DFT results

[GGA-PBEsol] ordered Sn0.375Si0.125Ge0.5 (P3m1), -3.6% biaxial strain in the (11-20) plane, other dimensions held: computed energy band gap = 0.00 eV
[GLLB-SC] GeH2 (P43212) (remark: doubtful: the k-points may have missed a band edge, or a crossing of bands): computed energy band gap = 2.02 eV
[HSE06@PBE] Tl2InI3 (Cmmm): computed energy band gap = 1.38 eV
[HSE06+D3(BJ)-ATM] luzonite-type Ga0.75Al0.25As, +1.2% biaxial strain in the (001) plane: computed energy band gap = 1.45 eV [measured: Ga0.75Al0.25As (alloy, F-43m): band gap = 1.81 eV (film, 300 K, direct, reflectivity)]
[revTPSS] TaHfC (P3m1): computed energy band gap = 0.00 eV
[HSE] low cristobalite (SiO2), +2% biaxial strain in the (110) plane: computed energy band gap = 7.53 eV [measured: unstrained SiO2 (amorphous, fused silica): band gap = 9.0 eV (298 K)]
[GGA-PBE] ordered Ge0.5Si0.5O2 (Cmmm): computed energy band gap = 2.59 eV
[WC] HgCd2S2Se (P3m1) (remark: doubtful: the gap is so narrow that the bands may be crossed or inverted): computed energy band gap = 0.10 eV
[r²SCAN] 4H-SiC (P63mc): computed energy band gap = 2.61 eV [measured: band gap = 3.1 eV (4H, 298 K)]
[GGA-PBEsol] Zr3Mn8Si (P3m1), -1.2% uniaxial strain along [0001]: computed energy band gap = 0.00 eV
[GGA-PBEsol] Zr2Al (I4/mcm), -0.5% biaxial strain in the (001) plane: computed energy band gap = 0.00 eV [measured: unstrained Zr2Al (phase not stated): band gap = 0 eV (metallic, no gap)]
[RPBE] BaPtSi3 (I4mm), -1.5% uniaxial strain along [001], other dimensions held: computed energy band gap = 0.00 eV [measured: unstrained BaPtSi3 (BaNiSn3 type, I4mm): band gap = 0 eV (a metal, no gap)]